DFT results

Q: What does rVV10 give for the Ta(W) defect in trigonal WNbSe3Te in P3m1 (1 out of 4) (remark: doubtful)?
A: The DOS within ~0.4 eV of EF is 0.585 states/eV per atom.

Q: What does rSCAN give for TaInS2 in P3m1?
A: The DOS within ~0.4 eV of EF is 0.363 states/eV per atom.

Q: What does GGA-PBEsol give for Nb substituting for Ir in RuIrO4 in Cmmm (1 in 4)?
A: The DOS within ~0.4 eV of EF is 0.515 states/eV per atom.

Task: estimate the GGA-PBE result for Ru2PSb in Pmn21.
Answer: DOS within ~0.4 eV of EF 0.586 states/eV per atom

Q: What does LDA give for the neutral V(S) defect (next to 3 Zr) in hexagonal MoZrS4 in P-6m2 (24-atom supercell) (remark: doubtful: the average over energy may be far from the value at the Fermi level itself, and can even change the other way)?
A: The DOS within ~0.4 eV of EF is 0.294 states/eV per atom.

Task: estimate the GGA-PBE result for the Pt(Ni) defect (site 1 of 3) in monoclinic Ni3PdSi4 in Pm (16.7% Pt doping).
Answer: DOS within ~0.4 eV of EF 0.312 states/eV per atom

Q: What does GGA-PBEsol give for the neutral V(Si) defect in orthorhombic Pd2Si in Pnma (24-atom supercell)?
A: The DOS within ~0.4 eV of EF is 0.288 states/eV per atom.

Task: estimate the BLYP result for monoclinic Mo3ReS5Se3 in Pm.
Answer: DOS within ~0.4 eV of EF 0.261 states/eV per atom

Task: estimate the GGA-PBEsol result for the neutral O(i) defect in tetragonal Nb2W2C3 in I4/mmm (35-atom supercell).
Answer: DOS within ~0.4 eV of EF 0.442 states/eV per atom

Task: estimate the r²SCAN+D3(BJ) result for orthorhombic AgF2.
Answer: DOS within ~0.4 eV of EF 0.515 states/eV per atom

Task: estimate the GGA-PBEsol result for the Bi(W) defect in hexagonal WTiN2 in P-6m2 (1 out of 9).
Answer: DOS within ~0.4 eV of EF 0.350 states/eV per atom

Task: estimate the LDA result for the Al(In) defect in InZr2C MAX phase in P6_3/mmc (25% Al doping).
Answer: DOS within ~0.4 eV of EF 0.357 states/eV per atom

Q: What does GGA-PBEsol give for Cs2Os4O11N in P1 (close pair)?
A: The DOS within ~0.4 eV of EF is 0.511 states/eV per atom and the pairwise interaction energy ΔE_int (positive = repulsive) is 0.245 eV.

Q: What does r²SCAN give for N substituting for C in SiC in I4/mmm (under +2% of biaxial strain in the (001) plane, 1 in 16) (remark: doubtful)?
A: The DOS within ~0.4 eV of EF is 0.055 states/eV per atom.

Task: estimate the TPSS result for the neutral V(W) defect in trigonal MoWNb in P3m1 (27-atom supercell).
Answer: DOS within ~0.4 eV of EF 0.663 states/eV per atom

Task: estimate the RPBE result for Mo3Ru in Fm-3m.
Answer: DOS within ~0.4 eV of EF 1.371 states/eV per atom

Task: estimate the LDA result for hexagonal MoSnSe4 in P-6m2.
Answer: DOS within ~0.4 eV of EF 0.294 states/eV per atom

Task: estimate the r²SCAN+rVV10 result for Cr3Si-type OsMo3.
Answer: DOS within ~0.4 eV of EF 0.900 states/eV per atom

Task: estimate the GGA-PBEsol result for TiN.
Answer: DOS within ~0.4 eV of EF 0.403 states/eV per atom

Task: estimate the GGA-PBE result for the As(Te) defect in a sheet of PtTiSe3Te (1 out of 6).
Answer: DOS within ~0.4 eV of EF 0.216 states/eV per atom

Q: What does GGA-PBEsol give for monoclinic Al4ZrNa in Pm?
A: The DOS within ~0.4 eV of EF is 0.480 states/eV per atom.

Q: What does LDA give for Pt substituting for Ag (site 3 of 4) in AuAg9In2 in P4/mmm (11.1% Pt)?
A: The DOS within ~0.4 eV of EF is 0.320 states/eV per atom.

Task: estimate the GGA-PBE result for tetragonal Cd2Cu3Co3N2 in P-4m2.
Answer: DOS within ~0.4 eV of EF 0.598 states/eV per atom, spin polarisation near the Fermi level -45.48 % and largest on-site spin moment 0.946 Bohr magnetons

Q: What does GGA-PBE give for the Au(Co) defect (site 2 of 4) in tetragonal Co7Fe in P4/mmm (7.14% Au doping)?
A: The DOS within ~0.4 eV of EF is 1.121 states/eV per atom, the spin polarisation near the Fermi level is -57.73 %, the total spin moment ms of the cell is 26.13 Bohr magnetons and the largest on-site spin moment is 2.521 Bohr magnetons.